1. cubic RuTi (Pm-3m, no. 221), silver diffusion by exchange with a vacancy, substitutional on the Ru site, paired with a Ru vacancy, chemical potentials limited by the elemental phases or spontaneous vacancy formation, competing compounds neglected: PBEsol on r²SCAN geometries (remark: the same calculation in r2SCAN missed its lab check; an upper bound; diffusion in real samples may be far faster) activation energy of diffusion with equilibrium vacancies, Ru-rich 6.53 eV, activation energy of diffusion with equilibrium vacancies, Ti-rich 5.02 eV